At the DD-PBE0 on HSE06 geometries level, La on Hf's site next to W on Hf's site in monoclinic HfO2 in P21/c (charge +2, spin 1/2, about C1 symmetry, nucleus: Hf with 7 O at 2.01 to 2.56 Å, 2.56 Å from the atom with the most spin) (remark: the isotropic part lacks core polarization) shows an isotropic ¹⁷⁷Hf hyperfine coupling a of -19.5 MHz and an axial ¹⁷⁷Hf hyperfine coupling b (A∥ = a + 2b) of -0.86 MHz. According to r²SCAN, a pair made of calcium on the zirconium site and titanium on the zirconium site in baddeleyite (zirconia) (defect charge of -2) (remark: such values missed their lab check) has an initial-state O 1s binding-energy shift from the perfect crystal (one atom 3.1 Å from the defect's centre) of -0.73 eV, an initial-state O 1s binding-energy shift from the perfect crystal (one atom 3.2 Å from the defect's centre) of -0.34 eV, an initial-state O 1s binding-energy shift from the perfect crystal (one atom 3.3 Å from the defect's centre) of -0.83 eV, an initial-state O 1s binding-energy shift from the perfect crystal (one atom 3.6 Å from the defect's centre) of -0.30 eV, an initial-state O 1s binding-energy shift from the perfect crystal (one atom 3.9 Å from the defect's centre) of -0.68 eV and an initial-state O 1s binding-energy shift from the perfect crystal (one atom 4.1 Å from the defect's centre) of -0.34 eV. According to r²SCAN, an O atom (bonded to 2 Ga and 1 Zn; 3.78 Å from the defect) at interstitial H (charge +1; as a hydroxyl; nearest metals Zn at 2.3 Å, Zn at 2.4 Å, Ga at 2.5 Å, Zn at 2.8 Å and Zn at 3.0 Å) in amorphous ternary oxide containing gallium and zinc in a mole ratio of 1 to 2 (remark: such values missed their lab check; a learned potential made the glass) has a quadrupole coupling C_Q of ¹⁷O of 4.50 MHz and a field-gradient asymmetry η of 0.32. At the PBEsol on r2SCAN+rVV10 geometries level, a freestanding (1̄11)-oriented monoclinic Hf₀.₅Zr₀.₅O₂ (P21/c) thin film with a thickness of 6 cation layers (Hf and Zr in alternate planes, with 2 H2O taken up on each face, doped with 1 Ge for Hf per 44 Å² cell, dopants in the second cation layer at the face with the higher vacuum level before doping) (remark: not checked against measurements; sensitive to the arrangement of H) shows a change on doping in the vacuum-level step (face with the higher vacuum level before doping minus face with the lower vacuum level before doping) of 0.01 eV. According to RPBE on r2SCAN geometries, rhenium diffusing by the vacancy mechanism in rhodium aluminide in Pm3̄m, No. 221 (Al-site substitutional–vacancy pair, vacancy also on the Al site) (remark: not checked against measurements; activation energies built on it missed their lab check) has a migration barrier (in all three dimensions) of 3.08 eV and a top of the highest hop in which the guest moves (above the lowest guest-vacancy pair) of 3.08 eV. According to PBEsol ΔSCF on r2SCAN+rVV10 geometries, a surface W atom (bonded to 2 O and 10 W, and to C of the adsorbate; 1.1 Å below the adsorbate-free surface's top heavy atom) beside the adsorbed product of the step ZnEt2 → ZnEt* + Et* on W(110), with half a layer of O in threefold hollows (2×1) (coverage 0.88 per nm²) (remark: its lab check passed, but had no case like this; the product may have lower forms) has a core-level W 4f7/2 binding energy (from the Fermi level, calibrated to one measured line) of 31.85 eV and a core-level W 4f7/2 binding-energy shift (relative to the substrate's own line) of 0.46 eV. According to DD-r2SCAN, palladium on the gallium site in gallium phosphide (lowest-energy configuration for each charge state) (remark: the spin is unsure; not checked against measurements) has an isotropic principal value of the elastic dipole (positive if it expands the crystal) (charge 0) of -0.3 eV. At the DFT-LDA level, ZrO₂:Si,Ce (3.12 and 3.12 cat%, respectively) in the monoclinic P21/c phase (zero stress, one Zr₃₀SiCeO₆₄ special quasirandom structure (SQS)) (remark: not checked against measurements) shows an energy relative to the polar Pca21 phase of -27.6 meV per formula unit.